1. interstitial N atom at the commensurate interface between the Si-terminated (111) surfaces of CoSi₂ and 3C-SiC, A = 1.10 nm² per solute, coincidence lattice of 9:13 surface meshes, azimuthal rotation 13.9°, SiC strained by 1.5% and 1.5%: DFT (PBEsol) (remark: not checked against measurements; an idealized interface, with no sites tried inside the SiC) segregation energy from its most stable form, which pushes one Co off its site into an interstice, in bulk CoSi2 (negative if bound) (most stable site) -1.77 eV